First-principles data

At the HSE06, of the electrons alone, at long wavelengths level, PaTlO3 (Pm-3m) shows a birefringence of 0.000 and a refractive index of 2.268.

According to r2SCAN+rVV10, MgBi2Y6CaSe6 (Fm-3m) has a density of 5.99 g/cm³, an energy above competing phases of 112 meV/atom, a cohesive energy of 4.90 eV/atom and a states at Fermi level of 0.44 per eV per atom.

At the r²SCAN level, Al5Ag (P63/mmc) shows a width of the hyperbolic range of photon energy of 0.00 eV, a chroma C* of 0.0, a lightness L* of 95, a redness a* of 0.00, a yellowness b* of 0.0 and a least plasma energy over polarisations of 7.60 eV.

According to a learned potential, harmonic, on a structure that the potential relaxed and DFT didn't, Ta5B3C2 (Cmcm) has a lowest optical phonon at Γ (negative if imaginary) by a learned potential of 49 cm⁻¹, a highest phonon at Γ without the LO shift by a learned potential of 715 cm⁻¹, a lowest phonon among the waves that double the cell (negative if imaginary) by a learned potential of 25 cm⁻¹, a most imaginary phonon (negative, or 0 if there is none) by a learned potential of 0 cm⁻¹, a top of the phonon spectrum by a learned potential of 716 cm⁻¹ and a mean phonon frequency by a learned potential of 377 cm⁻¹.

At the phonons alone in r2SCAN, at 300 K level, GaInZnNi3 (P-6m2) shows a mean free path of electrons at 300 K in r2SCAN of 14.2 nm.

According to AMSET without the carriers' screening of phonons (r2SCAN's bands fitted to HSE06's, with spin-orbit coupling), ordered HgAs0.75P1.25 (P1) has a mobility of holes at 600 K by AMSET of 48 cm²/(V s), a peak power factor with holes at 600 K by AMSET of 15.1 μW/(cm K²), a Seebeck coefficient with 10¹⁹ holes per cm³ at 600 K by AMSET of 333 μV/K, a peak figure of merit with holes at 600 K for an assumed lattice of 0.55, a mobility of holes at 600 K by AMSET along the second-best axis of 48 cm²/(V s) and a rate at which polar phonons scatter holes in the pure crystal at 600 K of 63.7 per ps.

According to r²SCAN, NaLiB2C2 (P-6m2) has an electron-phonon coupling λ with 0.1 holes per atom in r2SCAN of 1.06, a logarithmic mean energy of the phonons that couple with 0.1 holes per atom in r2SCAN of 57.7 meV, a superconducting temperature by anisotropic theory with 0.1 holes per atom in r2SCAN of 113.8 K and a superconducting temperature with 0.1 holes per atom in r2SCAN of 52.9 K.

At the r2SCANh level, ordered Bi2Zr0.75Ti1.25O7 (P1) (remark: without LO-TO splitting) shows a highest zone-center phonon frequency of 791 cm-1.

At the r²SCAN level, GeSi4Se4S2 (I-4m2) shows a shear modulus of 26 GPa and a Young's modulus of 64 GPa.

According to r²SCAN, BeZn3S4 (I-42m) (temperature: 300) has a lattice thermal conductivity along c at 300 K by the Boltzmann equation in r2SCAN of 19.74 W/(m K) and a rise in the lattice thermal conductivity in r2SCAN at 300 K with one isotope of each element of 6.4 %.

At the r2SCAN+rVV10 with the gap of HSE06, with independent particles level, Rb2NaIn3Te6 (P-3m1) shows a film's extinction coefficient k at 248 nm of 2.40 and a film's refractive index n at 248 nm of 2.72.

According to r²SCAN, BaLaThCu2AuBi4 (Cc) has a net magnetic moment of 0.00 μB/atom.